Computed values

crystal  case  functional  remark  out-of-plane polarization change ΔP⊥ under a field of 1 MV/cm applied in the softer sense [μC/cm²]  capacitive energy density at 1 MV/cm (E ⊥ film plane, softer bias direction) [J/cm³]
Ba-alloyed SrTiO3 perovskite with 4 Ba on the Sr sublattice per 8 formula units  one quasi-random cell, (110) film clamped to the lattice of SrRuO3, space group Cc, pseudocubic axes a ≤ b, single domain at 0 K and fixed strain  GGA-PBEsol  the same calculation in r2SCAN+rVV10 missed its lab check; functionals give different space groups; for one orientation of the dopants; seems to include a switch that may be irreversible; the cell is polar, so this may be a frozen ferroelectric's response; r2SCAN+rVV10 missed a lab check of how strain shifts anatase's soft mode; omits the quantum motion that keeps real SrTiO3 non-polar  59.00  2.28